- a-SiO2 (4.1 OH/nm²), dicarbonyl(cyclopentadienyl)(ethyl)ruthenium adsorbed on a full inhibitor layer of (dimethylamino)trimethylsilane (bound by SiMe3(NMe2) + H* → SiC3H9* + C2H7N; 2.8 per nm²), 1.45 nm² cell: rev-vdW-DF2//r2SCAN+rVV10 (remark: not checked against measurements; one patch of a glass that a learned potential made; the slab has a lower form) molecular adsorption energy (negative if bound) -0.49 eV
- gaseous SeMeCl: PBE0-D3(BJ) dipole moment 2.27 D, HOMO energy -6.54 eV, computed HOMO-LUMO gap 4.58 eV, zero-point energy 100.7 kJ/mol, standard entropy at 298 K 302 J/(mol K), harmonic wavenumber of the strongest infrared band 422 cm-1
- dissociation of adsorbed N2H4 into 2 adsorbed NH2 on Mo(110) at an O precoverage of 10.7 nm⁻², 1.12 nm² cell: r2SCAN+rVV10//rev-vdW-DF2 (remark: the same calculation in rev-vdW-DF2 missed its lab check on clean surfaces' barriers; the layer has a lower arrangement that the search missed) activation barrier from the adsorbed reactant 1.05 eV, reverse activation barrier from the separately adsorbed products 3.55 eV, energy of the transition state less that on the clean surface, both relative to the gas 0.42 eV
- a vacancy of O at the 180° domain wall on (100) in polar orthorhombic (Pca21) HfO2, with the tetragonal pattern reversed and the polar layers in register, charge 0, defect at (0.25, 0.25, 0.25) of the non-polar parent's cell, 4-fold O site, one defect per 51 Å² of wall: HSE06 on r2SCAN+rVV10 geometries (remark: not checked against measurements) binding energy to the wall (positive if they attract) 0.099 eV, size of its energy difference between the two domains 0.001 eV
- dissociation of adsorbed SiF3CH3 into adsorbed CH3 and SiF3 on the Si-terminated NbSi2(10-12) surface: optB88-vdW//rev-vdW-DF2 (remark: the same calculation in rev-vdW-DF2 missed its lab check; the surface itself rearranges; a much lower path may exist; DFT didn't follow the whole path) activation barrier from the adsorbed reactant 1.25 eV, energy of the transition state relative to the gas-phase reactant 0.85 eV
- amorphous WO3 with 4.1 OH per nm² (a model of tungsten's native oxide), reaction [C2H3O2]* + Ru(EtCp)2 → EtCp* + [C2H3O2]Ru(EtCp) (Ru(EtCp)2 = bis(ethylcyclopentadienyl)ruthenium) at a full inhibitor layer of acetic acid (bound by AcOH + OH* → C2H3O2* + H2O; 3.4 per nm²), 1.46 nm² cell: r2SCAN+rVV10 (remark: not checked against measurements; one patch of a glass that a learned potential made) reaction energy (from the separated reactants to the separated products) 3.20 eV
- HfN (hafnium(III) nitride) in Fm-3m, #225, Al diffusing interstitially: RPBE on r2SCAN geometries (remark: not checked against measurements) migration barrier (in all three dimensions) 2.25 eV, solution energy at the highest saddle (against bulk Al) 10.84 eV, energy of the true interstitial above the lowest form, where it takes a host atom's site 0.65 eV, migration barrier as a true interstitial, never resting on a host atom's site 1.60 eV
- dipolar dissociation (DD) channel e⁻ + AsF4 → F⁻ + [AsF3]⁺ + e⁻ (gas phase): B2GP-PLYP-D3(BJ)//ωB97X-D3(BJ) (remark: not checked against measurements) thermochemical threshold energy at 0 K 10.36 eV
- amorphous In-Zn mixed oxide with a molar In-to-Zn ratio of 1:5, O atom (bonded to 4 Zn; 3.55 Å from the defect) at interstitial H (charge -1; as H on metal; nearest metals Zn at 1.6 Å, In at 2.1 Å, Zn at 2.6 Å, Zn at 3.2 Å and Zn at 3.2 Å): LAK on r2SCAN geometries (remark: such values missed their lab check; a learned potential made the glass; usually not the lowest form at this charge) quadrupole coupling C_Q of ¹⁷O -2.58 MHz
- PtF2 + F⁻ channel of DEA to gaseous PtF3: B2GP-PLYP-D3(BJ)//ωB97X-D3(BJ) (remark: not checked against measurements) thermochemical threshold energy at 0 K -1.16 eV
- freestanding (110)-oriented monoclinic ZrO2 (P21/c) thin film with a thickness of 8 cation layers, with 3 × (O replaced by 2 F) on each face per 39 Å² cell: r2SCAN+rVV10 (remark: not checked against measurements) change from the bulk in the spacing between cation layers 1 and 2 (counted from the surface, mean of both faces) 5.7 %, change from the bulk in the spacing between cation layers 2 and 3 (counted from the surface, mean of both faces) -0.1 %, change from the bulk in the spacing between cation layers 3 and 4 (counted from the surface, mean of both faces) 0.6 %, change from the bulk in the spacing between cation layers 4 and 5 (counted from the surface, mean of both faces) -0.1 %
- C16 copper dialuminide, substitutional Fe impurity at the Al site: DFT-PBEsol (remark: not checked against measurements) relaxation volume -6.4 Å³, local moment on the solute 2.3 μB, change in the total moment from the defect 2.5 μB, slope of the formation energy with tensile biaxial strain in the (001) plane 16 meV/%, slope of the formation energy with tensile strain under uniaxial stress along [100] 5 meV/%
- an interstitial O2 molecule in amorphous In-Zn oxide (In:Zn = 1:2), at a site beside a void where it rests at charge 0 as a triplet O2 molecule, with O bonded to In at 2.52 Å, In at 2.55 Å, and O bonded to Zn at 2.49 Å: HISS (remark: a learned potential made the glass; not checked against measurements, and a related check on crystals missed; one site in one model; includes a lasting rearrangement of the glass) effective correlation energy U -0.01 eV
- CH3CH(CH3)NCCH3 adsorbed on Ni/Si-terminated NiSi(111): r2SCAN+rVV10//rev-vdW-DF2 (remark: the same calculation in rev-vdW-DF2 missed its lab check) formation energy (against CH4(g), NH3(g) and H2(g)) 3.25 eV
- molecular O2 interstitial defect in a-In2O3, at a site beside a void where it rests at charge 0 as a triplet O2 molecule, with O bonded to no metal, and O bonded to no metal: HISS (remark: a learned potential made the glass; not checked against measurements, and a related check on crystals missed; one site in one model) transition level below conduction band (0/-1) 0.08 eV
- gas-phase dissociative electron attachment e⁻ + GeH2Me → GeHMe⁻ + H: r2SCAN-D4//ωB97X-D3(BJ) (remark: not checked against measurements) thermochemical threshold energy at 0 K 1.57 eV
- HfZrO4 (hafnium zirconate) in Pc, #7, substitutional Sb impurity at the Hf site, polar orthorhombic phase, Hf and Zr in alternate (001) planes, charge -2, spin 1/2, about C1 symmetry, nucleus: O with 2 Zr at 2.04 to 2.18 Å and 1 Sb at 2.09 Å, 4.76 Å from the atom with the most spin: PBEsol on HSE06 geometries (remark: this charge is never the stable one; a lower, rearranged state exists) isotropic ¹⁷O hyperfine coupling a -13.0 MHz, axial ¹⁷O hyperfine coupling b (A∥ = a + 2b) -1.32 MHz, quadrupole coupling eQVzz/h of ¹⁷O -3.26 MHz, net spin on the atom (in its Voronoi cell) 0.011 electrons
- α-AlF3(01-12) at its fivefold-coordinated site, reaction Al* + TMEDA(g) → Al(TMEDA)* (TMEDA = tetramethylethylenediamine) at a top Al atom (originally bonded to 5 F), 1.92 nm² cell: ωB97M-V//r2SCAN+rVV10 (remark: not checked against measurements) reaction energy of the ligand's uptake -2.87 eV
- non-crystalline InGaZnO4, O atom (bonded to 2 In and 2 Ga; 3.74 Å from the defect) at an O vacancy (charge 0; the missing O was bonded to 2 In, 1 Ga and 1 Zn; nearest metals In at 1.9 Å, Zn at 2.0 Å, Ga at 2.0 Å, In at 2.1 Å and Zn at 3.3 Å): DFT-r2SCAN (remark: such values missed their lab check; a learned potential made the glass) quadrupole coupling C_Q of ¹⁷O 2.69 MHz, field-gradient asymmetry η 0.59
- the gas-phase ion-pair formation e⁻ + IrBr → Ir⁺ + Br⁻ + e⁻: r2SCAN-D4//ωB97X-D3(BJ) (remark: not checked against measurements; a ground state's spin is unsure) thermochemical threshold energy at 0 K 8.75 eV
- the reaction BOC(CF3)(CHC(CF3)(O))* → hfac* + B* on Rh(211), hfac: hexafluoroacetylacetonate: rev-vdW-DF2 (remark: not checked against measurements) reaction energy (each species adsorbed separately) 0.57 eV
- the gas-phase reaction MoCl2(OiPr)3 → MoCl(OiPr)3 + Cl: r2SCAN-D4//PBE0-D3(BJ) bond dissociation enthalpy at 298 K 315.0 kJ/mol
- aqueous [NbO(C2H3O2)(OH)2(H2O)], distorted octahedral, singlet, ligand bound by 2 carboxyl O; ligand, in any protonation state: acetate: ωB97M-V/SMD//B3LYP-D4 with no outer waters Wiberg bond order from Nb to the ligand's carboxyl O 0.34, Wiberg bond order from Nb to oxo 1.89, Wiberg bond order from Nb to hydroxide 0.88, Wiberg bond order from Nb to water 0.17
- polar orthorhombic (Pca21) ZrO2 with Sc on 9.38% of the cation sites and V on 9.38% of the cation sites, stress-free, one quasi-random Zr26Sc3V3O64 cell: DFT-PBEsol (remark: not checked against measurements) lattice constant a 5.277 Å, lattice constant b 5.014 Å, lattice constant c 5.058 Å